Simulation summary

Tl2O (thallium(I) oxide) (R-3m, rhombohedral), sheet, 1 layer
functional: rVV10
hole mass (harmonic mean over directions): 0.237 m_e

Sn2S3Se (Pmc21, orthorhombic), sheet, 2 layers
functional: PBE+D3(BJ)
remark: doubtful
electron affinity: 5.56 eV

CdZrCSe (P3m1), (11-20) surface, 4.0 Å film
functional: r²SCAN
ionization potential: 4.24 eV

Ge7Sn2Si (Imm2, orthorhombic)
functional: PBE
energy of formation: 0.06 eV per atom